First-principles data

compound, symmetry, system, functional, remark, result
Mn2VO4, P-1, -, DFT (r2SCAN), -, V/N 10.9 Å3/atom
Ir2P2SSe, P21, -, DFT (r2SCAN), -, mass density 9.73 g/cm^3; energy above the lowest-energy combination of other phases 25 meV atom⁻¹; cohesive energy (E_coh) 5.21 eV/atom
KNaSn4As4 (potassium sodium tin arsenide), P-6m2, -, DFT (r2SCAN), -, mass density 5.07 g/cm^3; energy above the lowest-energy combination of other phases 21 meV atom⁻¹; cohesive energy (E_coh) 2.97 eV/atom; electronic DOS g(E_F) 0.32 per eV per atom
PbGeO3 (lead metagermanate), R-3, -, DFT (r2SCAN), -, enthalpy of formation -1.63 eV/atom
FeO8Sb2V, Imm2, -, r2SCAN+U, -, enthalpy of formation -1.89 eV/atom
CsKLi2Cl4, I-4, -, r2SCAN+rVV10, -, V/N 27.0 Å3/atom
V5F12 (vanadium fluoride), P2, -, r2SCAN+U, -, enthalpy of formation -3.07 eV/atom
Be4In3Al5S16 (beryllium indium aluminum sulfide), Pm, -, DFT (r2SCAN), without LO-TO splitting, ω_max(Γ) 622 cm^-1
GaOF, Pmmn, -, r2SCAN+rVV10, -, mass density 5.46 g/cm^3; energy above the lowest-energy combination of other phases 65 meV atom⁻¹; cohesive energy (E_coh) 4.69 eV/atom
LiOsWO6 (lithium osmium tungsten oxide), P42nm, -, DFT (r2SCAN), -, energy above the lowest-energy combination of other phases 38 meV atom⁻¹
KAuTe2, P4/mbm, element: K, "PBEsol, harmonic", -, "minimum PBEsol ω_opt at Γ (< 0 if imaginary) 17 cm^-1; highest zone-centre vibrational frequency in PBEsol neglecting LO–TO splitting 183 cm^-1; min ω_ph(q) over cell-doubling q (PBEsol, < 0 if imaginary) 17 cm^-1; PBEsol minimum phonon frequency ω_min (negative if imaginary, otherwise set to 0) 0 cm^-1; ω_max (PBEsol phonons) 189 cm^-1; centroid of the PBEsol phonon density of states 96 cm^-1"
NaO3RbSi, C2/m, -, DFT (r2SCAN), -, mass density 3.06 g/cm^3; energy above the lowest-energy combination of other phases 72 meV atom⁻¹; cohesive energy (E_coh) 4.96 eV/atom
Hf-Ir-Cu compound Hf2IrCu, Fm-3m, -, DFT (r2SCAN), -, enthalpy of formation -0.60 eV/atom
CeMn2O6 (cerium manganese oxide), P-31m, -, r2SCAN+U, -, mass density 5.59 g/cm^3; energy above the lowest-energy combination of other phases -5 meV atom⁻¹
LiCaAlAs2 (lithium calcium aluminum arsenide), P3m1, -, DFT (r2SCAN), -, mass density 3.52 g/cm^3; energy above the lowest-energy combination of other phases -7 meV atom⁻¹; cohesive energy (E_coh) 3.60 eV/atom
Ca2YOsO6, P21/c, -, DFT (r2SCAN), -, mass density 5.89 g/cm^3; energy above the lowest-energy combination of other phases 4 meV atom⁻¹; cohesive energy (E_coh) 6.09 eV/atom